- GaAl$_2$PdSr$_2$ (P-6m2): HSE06 hybrid DFT v$_t$ (polycrystal) 2.262 km s⁻¹, θ$_D$ from the mean sound velocity 254.2 K
- ordered Cd$_{0.5}$Zn$_{0.5}$Te (P-4m2): DFT (PBEsol) (remark: without LO-TO splitting) highest optical phonon frequency at Γ 182 cm-1
- PbCuRh$_2$ (Fm-3m): r2SCAN meta-GGA mass per unit volume 12.90 g/cm^3, average nearest-neighbor distance ⟨d$_{NN}$⟩ 2.711 Å, cell length a 6.260 Å, average distance from the Pb site to its 8 nearest neighbors 2.711 Å
- SnTaTi$_2$ (Cmcm): MACE-MPA-0 (machine-learned potential) (remark: without LO-TO splitting) highest optical phonon frequency at Γ 219 cm-1
- La2Pd2GeAs (P-6m2): r2SCAN meta-GGA resistivity ρ at 300 K 65.2 uOhm cm
- In3BN4 (P-43m), at 3 GPa: vdW-DF3-opt2 V/N 12.3 Å³/atom
- SrKSb (P4/nmm): r²SCAN0 strong-absorption onset (α = 10 μm⁻¹) 3.116 eV, R(589 nm) 17.95 %, n(589 nm) 2.470, imaginary refractive index (589 nm) 0.000, n(193 nm) 1.101, imaginary refractive index (193 nm) 1.544
- Ru$_4$NbHfTi$_2$ (P4/mmm): HSE06 hybrid DFT calculated energy band gap 0.00 eV